a-Sr0.6Si0.4O1.02N0.25/GaN was studied in DFT (r2SCAN) (remark: a learned potential made the glass), where its mass density of the insulator equals 3.828 g cm⁻³ and its high-frequency dielectric constant of the insulator equals 3.045.
Within DFT (r2SCAN), a-Ta0.9Sr0.1O2.35/4H-SiC (remark: a learned potential made the glass) is found to have a mass density of the insulator of 6.821 g cm⁻³ and a high-frequency dielectric constant of the insulator of 3.843.
Within DFT (r2SCAN), a-Si0.8Hf0.2O1.71N0.19/GaN (remark: a learned potential made the glass) is found to have a mass density of the insulator of 3.435 g cm⁻³ and a high-frequency dielectric constant of the insulator of 2.557.
a-Hf0.7Ga0.3O1.13N0.48/GaN was studied in DFT (r2SCAN) (remark: a learned potential made the glass), where its mass density of the insulator equals 8.235 g cm⁻³ and its high-frequency dielectric constant of the insulator equals 4.578.
Within DFT (r2SCAN), amorphous Ga0.9Ta0.1O1.6 on GaN (remark: a learned potential made the glass) is found to have a mass density of the insulator of 5.437 g cm⁻³ and a high-frequency dielectric constant of the insulator of 3.499.
a-Ge0.6Si0.4O2/InGaP2 was studied in DFT (r2SCAN) (remark: a learned potential made the glass; this method failed its lab check), where its mass density of the insulator equals 3.045 g cm⁻³ and its high-frequency dielectric constant of the insulator equals 2.345.
amorphous Ge2Sc2O7 on Si was studied in DFT (r2SCAN) (remark: a learned potential made the glass; this method failed its lab check), where its mass density of the insulator equals 3.798 g cm⁻³ and its high-frequency dielectric constant of the insulator equals 3.318.
a-Al0.5Si0.5O1.27N0.32/InAlAs2 was studied in DFT (r2SCAN) (remark: a learned potential made the glass; this method failed its lab check), where its mass density of the insulator equals 2.522 g cm⁻³ and its high-frequency dielectric constant of the insulator equals 2.599.
amorphous La0.8Mg0.2O1.4 on 4H-SiC was studied in DFT (r2SCAN) (remark: a learned potential made the glass), where its mass density of the insulator equals 5.582 g cm⁻³ and its high-frequency dielectric constant of the insulator equals 3.969.
a-Ga0.6Hf0.4O1.7/AlGaAs2 was studied in DFT (r2SCAN) (remark: a learned potential made the glass; this method failed its lab check), where its mass density of the insulator equals 6.637 g cm⁻³ and its high-frequency dielectric constant of the insulator equals 3.591.
a-Si0.8Ga0.2O1.9/1L WS2 was studied in DFT (r2SCAN) (remark: a learned potential made the glass; this method failed its lab check), where its mass density of the insulator equals 2.540 g cm⁻³ and its high-frequency dielectric constant of the insulator equals 2.227.
Within DFT (r2SCAN), amorphous Dy2Zr2O7 on monolayer MoS2 (remark: a learned potential made the glass; this method failed its lab check) is found to have a mass density of the insulator of 6.691 g cm⁻³ and a high-frequency dielectric constant of the insulator of 4.094.
a-Ti0.6Sc0.4O1.8/1L WS2 was studied in DFT (r2SCAN) (remark: a learned potential made the glass; this method failed its lab check), where its mass density of the insulator equals 3.397 g cm⁻³ and its high-frequency dielectric constant of the insulator equals 4.338.
amorphous Sm0.9Nb0.1O1.16N0.29 on GaN was studied in DFT (r2SCAN) (remark: a learned potential made the glass), where its mass density of the insulator equals 6.760 g cm⁻³ and its high-frequency dielectric constant of the insulator equals 4.467.
Within DFT (r2SCAN), a-Mg0.7Dy0.3O1.15/GaN (remark: a learned potential made the glass) is found to have a mass density of the insulator of 5.040 g cm⁻³ and a high-frequency dielectric constant of the insulator of 3.250.
a-Hf0.9Y0.1O1.95/GaN was studied in DFT (r2SCAN) (remark: a learned potential made the glass), where its mass density of the insulator equals 8.477 g cm⁻³ and its high-frequency dielectric constant of the insulator equals 4.051.
Within DFT (r2SCAN), amorphous Ta0.7La0.3O2.2 on GaN (remark: a learned potential made the glass) is found to have a mass density of the insulator of 7.265 g cm⁻³ and a high-frequency dielectric constant of the insulator of 4.108.
amorphous Hf1O1.71N0.19 on monolayer MoSe2 was studied in DFT (r2SCAN) (remark: a learned potential made the glass; this method failed its lab check), where its mass density of the insulator equals 9.211 g cm⁻³ and its high-frequency dielectric constant of the insulator equals 4.431.
a-Mg0.7Er0.3O1.15/GaN was studied in DFT (r2SCAN) (remark: a learned potential made the glass), where its mass density of the insulator equals 5.271 g cm⁻³ and its high-frequency dielectric constant of the insulator equals 3.252.
amorphous B0.9Y0.1O1.5 on InSb was studied in DFT (r2SCAN) (remark: a learned potential made the glass; this method failed its lab check), where its mass density of the insulator equals 2.033 g cm⁻³ and its high-frequency dielectric constant of the insulator equals 2.194.
a-Si0.9Nb0.1O2.05/4H-SiC was studied in DFT (r2SCAN) (remark: a learned potential made the glass), where its mass density of the insulator equals 2.377 g cm⁻³ and its high-frequency dielectric constant of the insulator equals 2.250.
a-Tm2O3/1L MoS2 was studied in DFT (r2SCAN) (remark: a learned potential made the glass; this method failed its lab check), where its mass density of the insulator equals 8.942 g cm⁻³ and its high-frequency dielectric constant of the insulator equals 3.737.
Within DFT (r2SCAN), a-Zr0.6La0.4O1.8/Ga2AsSb (remark: a learned potential made the glass; this method failed its lab check) is found to have a mass density of the insulator of 5.689 g cm⁻³ and a high-frequency dielectric constant of the insulator of 4.387.
a-Y0.7Hf0.3ON0.43/4H-SiC was studied in DFT (r2SCAN) (remark: a learned potential made the glass), where its mass density of the insulator equals 6.128 g cm⁻³ and its high-frequency dielectric constant of the insulator equals 4.595.